Computed values

PBE predicts that Na2LuIO6 (space group P21/c, No. 14) has a ΔEf of -1.6 eV/atom. PBE gives EuAu (space group Pm-3m) a ΔEf of -0.8 eV/atom. r2SCAN+rVV10 predicts that Bi3InTe6 (space group R3m) has a ΔEf of -0.3 eV/atom. r2SCAN gives YPt4Cd (space group F-43m, No. 216) a ΔEf of -0.9 eV/atom. PBE gives SiB2O5 (space group C2, No. 5) a ΔEf of -2.5 eV/atom. r2SCAN gives Ni4As3Se5 (space group R3) a ΔEf of -0.3 eV/atom. r2SCAN gives NdMnNiGe2 (space group P42/mmc) a ΔEf of -0.6 eV/atom. PBE gives HoAl3 (space group Pm-3m, No. 221) a ΔEf of -0.4 eV/atom. r2SCAN predicts that Mn3CN (space group I4mm, No. 107) has a ΔEf of -0.3 eV/atom. r2SCAN+rVV10 gives Li4H2B4O9 (space group C2, No. 5) a ΔEf of -2.4 eV/atom. r2SCAN+rVV10 gives LaZrPN4 (space group P21/m, No. 11) a ΔEf of -1.5 eV/atom. r2SCAN+rVV10 gives Sc2OCl (space group P-3m1, No. 164) a ΔEf of -2.4 eV/atom.